DFT results

[harmonic transition-state theory on optB88-vdW//rev-vdW-DF2] reaction of adsorbed cyclo[C(CHCH₃)CCHCHCH] with adsorbed O to adsorbed cyclo[C(CHCH₂)CCHCHCH] and OH on Ru(101̄5) (remark: the same calculation in rev-vdW-DF2 missed its lab check on barriers): log10 k_fwd (s⁻¹ per site, unit coverages) at 200 °C = 2.7, log10 k_fwd (s⁻¹ per site, unit coverages) at 300 °C = 4.4, log10 k_fwd (s⁻¹ per site, unit coverages) at 400 °C = 5.6, lg(k_rev/s⁻¹) at 300 °C, site-normalised, unit coverages = 2.8
[harmonic transition-state theory on RPBE//rev-vdW-DF2] the reaction CHCH(C)O* → CHCHO* + C* on Mo(111): log10 k_fwd (s⁻¹) at 200 °C = 3.9, log10 k_fwd (s⁻¹) at 300 °C = 5.6, log10 k_fwd (s⁻¹) at 400 °C = 6.7, lg(k_rev/s⁻¹) at 300 °C, site-normalised, unit coverages = 3.8
[harmonic transition-state theory on optB88-vdW//rev-vdW-DF2] the reaction Rh(C2H4)2(Cp)* → Rh(C2H4)2* + (Cp)* on Rh(111) (remark: the same calculation in rev-vdW-DF2 missed its lab check on barriers; the path may rise further; only an estimate, as no saddle converged): log10 k_fwd (s⁻¹) at 200 °C = 8.3, log10 k_fwd (s⁻¹) at 300 °C = 9.2, log10 k_fwd (s⁻¹) at 400 °C = 9.8, lg(k_rev/s⁻¹) at 300 °C, site-normalised, unit coverages = -7.6, log10 of the fraction of gas-phase collisions with the surface that lead to reaction at 300 °C = 0.0